Calculated properties

Crystal	Symmetry	Case	Functional	Result
Zr2VC3	I4/mmm	on the lattice of Zr2TiC3	DFT (r2SCAN)	average distance from each atom to its closest neighbor 2.190 angstrom; average of the 6 shortest interatomic distances from the V site 2.257 angstrom
AgCu2AsSe4	Pmn21	with the lattice vectors of AgCu2AsS4	DFT-PBEsol	average distance from each atom to its closest neighbor 2.548 angstrom; average of the 4 shortest interatomic distances from the Se site 2.591 angstrom
GaAlN2	R-3m	+2.25% [0001] uniaxial strain, lateral dimensions fixed	DFT (r2SCAN)	average distance from each atom to its closest neighbor 2.071 angstrom; shortest Al–neighbor distance in the first coordination shell 2.049 angstrom; first-shell Al bond distance (max.) 2.061 angstrom
In3GaP3As	Cm	+2.4% biaxial strain in the (001) plane, other dimensions held	hybrid DFT (HSE06)	average distance from each atom to its closest neighbor 2.521 angstrom; shortest In–neighbor distance in the first coordination shell 2.564 angstrom; first-shell In bond distance (max.) 2.665 angstrom